First-principles data

- Zn2SeO (space group P-4m2): HSE06 hybrid DFT incompressibility 92 GPa
- strontium hexafluorozirconate (space group Fm3̄m, no. 225): PET-OMat-S (machine-learned potential) incompressibility 48 GPa